{"compound": "C14H14AgN5O2", "space_group": "P2/c, no. 13", "method": "r2SCAN+rVV10", "number of electrons in occupied 4d states per Ag atom": 9.8, "mean energy of the filled silver 4d states measured from the valence band edge [eV]": -1.96, "number of electrons in occupied 2p states per C atom": 2.8, "mean energy of the filled carbon 2p states measured from the valence band edge [eV]": -5.69, "number of electrons in occupied 2p states per O atom": 4.5, "mean energy of the filled oxygen 2p states measured from the valence band edge [eV]": -3.92}
{"compound": "Au4Al3Sn", "space_group": "Pmm2", "method": "DFT-r2SCAN", "formation energy from the elements [eV per atom]": -0.24}